First-principles data

PBE predicts that TiVSi2 (Pmmm, #47) (remark: without LO-TO splitting) has a highest zone-center phonon frequency of 424 cm⁻¹.

CHGNet 0.3.0+D3(BJ) (machine-learned potential) predicts that GaAl2P2As (Imm2, #44) (under +4.5% shear between [001] and [100]) has an energy relative to the unstrained cell of 1.865 meV/atom and a shear stress of 0.552 GPa.

LDA predicts that MgZn2O3 (Cm, #8) (+0.75% equibiaxial strain in (001)) has an energy relative to the unstrained cell of 0.554 meV/atom and a mean in-plane stress, positive in tension of 1.383 GPa.

GFN1-xTB (tight binding) predicts that ordered Ge0.6Si0.4 (R3m, #160) has a theoretical smallest direct gap of 0.536 eV.

SCAN predicts that HfZrO4 (Pc) has a hole mass (harmonic mean over directions) of 1.971 m_e.

HSE06@PBE gives SnSrHf2O6 (P4/mmm, #123) (P = 3 GPa) a theoretical band gap of 4.2 eV.

PBE gives a sheet of VS2 (on the lattice of TaS2) a lowest optical phonon at the zone centre (negative if imaginary) of 170.7 cm⁻¹.

r2SCAN predicts that ordered YSc0.5In0.5N2 (P2/m, #10) (-2.4% equibiaxial strain in (001)) has a hole mass (harmonic mean over directions) of 0.498 m_e.